DFT results

[vdW-DF2] Ti3AlN2 MAX phase, V_N (q = 0) center, vs. pure elements, 48 atoms/cell (remark: doubtful: it includes the strain energy of another functional's geometry): defect formation enthalpy ΔHf = 3.40 eV
[DFT (LDA)] KLi6BiO6 in R-3m, neutral Li vacancy, 28-atom cell, from the pure elements (remark: doubtful: it includes the strain energy of another functional's geometry): defect formation enthalpy ΔHf = 4.86 eV
[BEEF-vdW] GaAl5P4As2 in P3m1, no. 156, Al_As (q = 0) center (next to 4 Al), vs. pure elements, 36 atoms/cell (remark: doubtful: it includes the strain energy of another functional's geometry): defect formation enthalpy ΔHf = 3.72 eV
[r2SCAN-L] BIr2LaZn2 in P4/mmm, neutral zinc on the boron site, 24-atom cell, from the pure elements (remark: doubtful: it includes the strain energy of another functional's geometry): defect formation enthalpy ΔHf = 2.21 eV
[DFT-PBEsol] MnFe2Sn in R-3m, no. 166, Sn_Fe (q = 0) center, vs. pure elements, 32 atoms/cell (remark: doubtful): defect formation enthalpy ΔHf = 2.67 eV
[r2SCAN+rVV10] ZrMoSeTe3 in P3m1, no. 156, V_Te (q = 0) center (site 3 of 3), vs. pure elements, 24 atoms/cell: defect formation enthalpy ΔHf = 1.57 eV
[DFT-r2SCAN] BaAu2O2 in I41/amd, no. 141, O_i (q = 0) center, vs. pure elements, 30 atoms/cell: defect formation enthalpy ΔHf = 0.24 eV
[DFT-PBEsol] Nb2Ru3In in P4/mmm, no. 123, V_In (q = 0) center, vs. pure elements, 24 atoms/cell: defect formation enthalpy ΔHf = 1.70 eV
[DFT-r2SCAN] Ga2TeSe, Ga_Te (q = 0) center in a sheet, vs. pure elements, 32 atoms/cell: defect formation enthalpy ΔHf = 2.45 eV
[SevenNet-l3i5 (machine-learned potential)] Ru5Rh4Pt in Pm, no. 6, O_i (q = 0) center, vs. pure elements, 40 atoms/cell: defect formation enthalpy ΔHf = 1.53 eV
[DFT-PBEsol] Pb5SnS6 in C2/m, no. 12, S_Pb (q = 0) center (site 1 of 3), vs. pure elements, 36 atoms/cell: defect formation enthalpy ΔHf = 1.95 eV
[DFT-HSE06] Cd4Hg3Te7 in P1, no. 1, V_Hg (q = 0) center (site 3 of 3), vs. pure elements, 28 atoms/cell (remark: doubtful: it includes the strain energy of another functional's geometry): defect formation enthalpy ΔHf = 2.64 eV
[r2SCAN+rVV10] MgZnGa4O8 in C2/m, neutral O vacancy (next to 3 Ga and 1 Mg), 28-atom cell, from the pure elements: defect formation enthalpy ΔHf = 5.63 eV
[DFT-r2SCAN] BaAuIn3 in I4mm, no. 107, V_In (q = 0) center (5-fold site), vs. pure elements, 25 atoms/cell: defect formation enthalpy ΔHf = 1.37 eV
[SOGGA] Pb8STe7 in P-1, no. 2, Te_Pb (q = 0) center (site 4 of 4), vs. pure elements, 32 atoms/cell (remark: doubtful: it includes the strain energy of another functional's geometry): defect formation enthalpy ΔHf = 1.65 eV
[DFT-PBEsol] CuAlSeTe in I212121, neutral Se vacancy, 32-atom cell, from the pure elements: defect formation enthalpy ΔHf = 3.06 eV
[PET-OMAD-S (machine-learned potential)] LaRhGa in P4/nmm, neutral H interstitial, 24-atom cell, from the pure elements: defect formation enthalpy ΔHf = -0.84 eV
[r2SCAN+D3(BJ)-ATM+SOC] YScInAl in F-43m, no. 216, V_Y (q = 0) center, vs. pure elements, 32 atoms/cell (remark: doubtful: it includes the strain energy of another functional's geometry): defect formation enthalpy ΔHf = 1.19 eV
[BEEF-vdW] CaLaNi4In2 in Pmm2, no. 25, V_La (q = 0) center, vs. pure elements, 32 atoms/cell (remark: doubtful: it includes the strain energy of another functional's geometry): defect formation enthalpy ΔHf = 2.68 eV
[r2SCAN-L] Sc2PtPd in P4/mmm, no. 123, Pd_Pt (q = 0) center, vs. pure elements, 32 atoms/cell (remark: doubtful: it includes the strain energy of another functional's geometry): defect formation enthalpy ΔHf = 0.79 eV
[DFT-r2SCAN] MgZn3S2Te2 in Pm, neutral Te vacancy (next to 1 Mg and 3 Zn), 32-atom cell, from the pure elements: defect formation enthalpy ΔHf = 2.74 eV
[DFT-HSE06] Al5PAs2Sb2 in R3m, no. 160, Cu_i (q = 0) center, vs. pure elements, 40 atoms/cell (remark: doubtful: it includes the strain energy of another functional's geometry): defect formation enthalpy ΔHf = 1.56 eV
[PET-MAD-S 1.6 (machine-learned potential)] La4Te3S in R-3m, no. 166, V_Te (q = 0) center (site 2 of 2), vs. pure elements, 32 atoms/cell: defect formation enthalpy ΔHf = 4.26 eV
[DFT (LDA)] Mg3Cd5Te8 in Pm, neutral Mg vacancy (site 3 of 3), 32-atom cell, from the pure elements (remark: doubtful: it includes the strain energy of another functional's geometry): defect formation enthalpy ΔHf = 4.10 eV